Simulation summary

crystal & symmetry & system & theory & remark & result \\
\hline
RbSbS2 & P-1 & - & DFT-LDA & doubtful: it includes the strain energy of another functional's geometry & enthalpy of formation -0.77 eV atom⁻¹ \\
Li4CuNBr2 & Immm & S substituting for Br, 1 in 10 & r2SCAN meta-GGA & - & total magnetic moment per cell 1 μB; maximum atom-resolved spin moment 0.119 μB \\
BiGdO3 & Cm & nitrogen substituting for oxygen (N_O) (site 4 of 4), 16.7% N substitution & GAM & - & total magnetic moment per cell 15 μB; maximum atom-resolved spin moment 6.744 μB \\
alpha-tellurium dioxide & - & manganese substituting for tellurium (Mn_Te), site fraction 1/16 & GGA-PBEsol & - & energy of substitution -0.51 eV \\